Calculated properties

Sr3SiO5 (P4/ncc), wavelength: 405; HSE06 with independent particles; absorption coefficient α at λ = 405 nm from the HSE06 band structure: 0 per μm; ε_∞ (HSE06-IPA): 3.01; Abbe number ν_d calculated with HSE06 bands: 56.5
InCoY2 (P4/mmm); r²SCAN (remark: the magnetic order is undecided); magnetic moment per atom: 0.21 μB per atom
AlSi3C3N (P3m1); r²SCAN; ρ_calc: 3.23 g/cm³; formation energy ΔE_cp relative to the most competing phases: 30 meV per atom; cohesive energy (E_coh): 6.25 eV per atom
Ga2Be6Cd27S35 (P1), (01-1)-oriented surface; r²SCAN (remark: may be polar); specific surface energy: 0.61 J m-2
Ba2ZnP2 (Ibam); r²SCAN; V/N: 28.7 Å^3/atom
NbRbOBr4 (C2); r2SCAN+rVV10; ρ_calc: 4.34 g/cm³; formation energy ΔE_cp relative to the most competing phases: 2 meV per atom; cohesive energy (E_coh): 4.05 eV per atom
CsXe34I (P-6m2), (30-34) surface; r2SCAN+rVV10 (remark: perhaps lowered by a distortion); specific surface energy: 0.09 J m-2
W3V5CrBi4LaO32 (P1); r2SCAN+rVV10; ρ_calc: 6.64 g/cm³; formation energy ΔE_cp relative to the most competing phases: 53 meV per atom; cohesive energy (E_coh): 5.73 eV per atom
Be5Os (F-43m); r²SCAN; bulk modulus B_0: 183 GPa
InBiSe2 (P2_1/m); r2SCAN+rVV10; magnetic moment per atom: 0.00 μB per atom
TlBO2 (P-1); r²SCAN; magnetic moment per atom: 0.00 μB per atom
Al6Sc4MgO16 (C2/m), neutral O vacancy; r²SCAN; vacancy-induced change in total magnetic moment: 0.00 μB
Pa2ThCsO3N3 (C2/m); r2SCAN+rVV10; bulk modulus B_0: 86 GPa
CeIr2 (Fd-3m), (111) surface; r²SCAN; work function φ: 3.07 eV
CaThSb2 (R-3m), (10-14) surface; r²SCAN; specific surface energy: 0.55 J m-2
V2O5 (P-4m2); r²SCAN; Fröhlich coupling constant for electrons: 1.91; Fröhlich polaron binding energy for electrons: 167.4 meV; electron large-polaron effective mass: 1.571 m0; Fröhlich polaron coupling constant α_h of valence-band holes: 2.20; large-polaron binding energy E_p (holes): 195.0 meV; phonon-renormalized hole mass (Fröhlich polaron): 2.253 m0
Re2ZrHo2Si3 (Cmcm); r²SCAN; V/N: 18.5 Å^3/atom
HfAlAcCaO6 (Pc); r²SCAN; calculated band gap: 5.47 eV
In2TlF7 (C2/m); r2SCAN+rVV10; ρ_calc: 6.39 g/cm³; formation energy ΔE_cp relative to the most competing phases: -8 meV per atom; cohesive energy (E_coh): 4.08 eV per atom
Ti3MnSr4O12 (Im-3m), (110)-oriented surface; r2SCAN+U; specific surface energy: 1.40 J m-2
Co9Fe4Mn3 (Pm-3m); r²SCAN; magnetic moment per atom: 2.35 μB per atom
Mo2W3Y3O20 (C2/c); r2SCAN+U; V/N: 13.8 Å^3/atom
SnSc2MgO6 (R-3), (2-1-16)-oriented surface; r²SCAN; specific surface energy: 1.14 J m-2
MoMn7As4 (P4mm); r²SCAN; bulk modulus B_0: 89 GPa
SrCa4O6 (I4/mmm), (110)-oriented surface; r²SCAN; specific surface energy: 0.70 J m-2
AlReSi (I4mm), H in an interstitial position; GGA-PBEsol; relaxation volume of one H interstitial: 3.0 Å3; total magnetic moment of the cell with one extra H atom relative to the pristine cell: 0.00 μB
γ-Fe, (100)-oriented surface; r²SCAN; work function φ: 4.55 eV; vs experiment: Fe (γ, Fm-3m): work function 4.31 eV (thermionic)
KLa4Zn2GeAsO5 (P21/m); r²SCAN; bulk modulus B_0: 72 GPa
Ni2AcAs2 (Imm2), (100)-oriented surface, no spin; r²SCAN; specific surface energy: 0.92 J m-2
ScBiTeO6 (P-31c), (0001)-oriented surface; r²SCAN; specific surface energy: 0.65 J m-2
InClF2 (P-1); r2SCAN+rVV10; shear modulus μ: 11 GPa; elastic modulus: 27 GPa
VNb3O10 (P-4); r²SCAN; V/N: 13.6 Å^3/atom